Within PBEsol, Ti6ZnGa (space group Pm-3, #200) (under biaxial strain of +1.5% in the (001) plane) is found to have a density of states within about 0.2 eV of the Fermi energy of 0.854 states/eV per atom, a ΔE vs. the undeformed cell of 4.516 meV per atom and an average of the two in-plane principal stresses (tension taken as positive) of 3.877 GPa.
CuZn (space group Pmmn, #59) was studied in PBEsol, where its density of states within about 0.2 eV of the Fermi energy equals 0.268 states/eV per atom.
Ti3Nb3Pt2 (space group R32, #155) was studied in LDA, where its density of states within about 0.2 eV of the Fermi energy equals 0.659 states/eV per atom.
Ni3Co (space group P63/mmc, #194) was studied in optPBE-vdW, where its density of states within about 0.2 eV of the Fermi energy equals 1.529 states/eV per atom, its electron spin polarization in an energy window around EF equals -79.71 % and its maximum spin magnetic moment on a single atom equals 1.701 μ_B. When Ni3Co (Fm-3m) is measured, the ordered moment is 1.9 μB (for Co, neutron diffraction).
Within r2SCAN+D3(BJ), W2VSe4Te2 (space group P3m1, #156) (under biaxial strain of -1% in the (0001) plane) is found to have a density of states within about 0.2 eV of the Fermi energy of 0.093 states/eV per atom and a maximum spin magnetic moment on a single atom of 1.130 μ_B.
Within rev-vdW-DF2, Ni2Te3 (space group R-3m, #166) (under an applied pressure of 4.5 GPa) is found to have a density of states within about 0.2 eV of the Fermi energy of 0.554 states/eV per atom.
Within r2SCAN+rVV10, Ti2ZnN MAX phase (under biaxial strain of +2% in the (0001) plane) is found to have a density of states within about 0.2 eV of the Fermi energy of 0.433 states/eV per atom.
Hf3Pd2Pb3 (space group P-62m, #189) was studied in r2SCAN, where its density of states within about 0.2 eV of the Fermi energy equals 0.559 states/eV per atom.